First-principles data

At the hybrid DFT (HSE06) level, N on O's site next to a vacancy of O in alpha-Al2O3 [R-3c] (in its lowest form at each charge) (remark: the supercell may bias an open shell's anisotropy; not checked against measurements) shows a slope of the defect formation energy versus biaxial strain in the (001) plane (tensile positive) for charge state 0 of -61 meV/%, a lowest slope of formation energy vs. tensile strain among defect orientations, uniaxial stress along [100], charge 0 of -40 meV/% and a strain derivative of the defect formation energy for uniaxial stress along [100] (tensile strain positive), charge state 0, maximum over defect orientations of 5 meV/%.